Computed values

ReW$_{3}$S$_{4}$Te$_{4}$ in Pm, monoclinic by SOGGA → density of states within about 0.4 eV of the Fermi level 0.246 states/eV per atom
Al$_2$GaB$_5$N$_8$ in P3m1, No. 156 by r2SCAN+D3(BJ)-ATM (remark: doubtful: the average over energy may be far from the value at the Fermi level itself, and can even change the other way) → density of states within about 0.4 eV of the Fermi level 0.062 states/eV per atom
Ru$_2$PuSi$_2$ in Fmmm, No. 69, (001)-plane biaxial strain: +3.6%, cell clamped out of plane by optB86b-vdW (remark: not the ground state) → density of states within about 0.4 eV of the Fermi level 1.697 states/eV per atom, largest spin moment on one atom 4.954 μB
Sn$_3$PdAgAu$_7$ in Imm2, No. 44 by DFT-HSE06 → density of states within about 0.4 eV of the Fermi level 0.228 states/eV per atom